Simulation summary

alpha-cristobalite SiO$_2$(101) with mixed OSiMe3/OH termination (2.4 and 2.4 groups/nm², respectively), band of the rock of CH3 bonded to Si (mixed with the antisymmetric Si-C stretch of CH3 bonded to Si; the 3rd highest in wavenumber of 3 such; 2 modes per cell) at the reacting site after the step O-H* + SiMe3(NMe2) → O-SiMe3* + HNMe2, 1.6 nm² per periodic cell by r²SCAN+rVV10 (remark: such values missed their lab check in r2SCAN+rVV10; one of several forms of this termination; the product may have lower forms; less sure, as it couples to atoms that were held) => ν̃_harm of the band's lowest-wavenumber component 676 cm-1, ω$_{harm}$ (highest mode of the band) 681 cm-1